bulk 2H-WS$_{2}$ [No. 194], Mn$_{\mathrm{i}}$ diffusion, +2 charge state, unpaired electrons: 5 by HSE06 hybrid DFT → migration barrier within the (0 0 1) plane 0.84 eV
ZnAl2O4 spinel [Fd-3m], Zn migration by the vacancy mechanism, charge: 2, path: the easiest by HSE06 on a learned potential's paths → migration energy barrier 0.71 eV
rutile SnO$_{2}$ [No. 136], Ni$_{\mathrm{i}}$ diffusion, +2 charge state, unpaired electrons: 2 by r2SCAN meta-GGA (remark: By the program's test, r2SCAN's top is a crossing of two electronic states, and not a smooth saddle) → barrier to migration in the [0 0 1] direction 0.88 eV, three-dimensional diffusion barrier (upper limit) 2.26 eV
bixbyite Sc$_{2}$O$_{3}$, Cu$_{\mathrm{i}}$ diffusion, +1 charge state by RPA+ on r²SCAN's orbitals (remark: this method missed its lab check) → migration energy barrier for 3D percolation 0.17 eV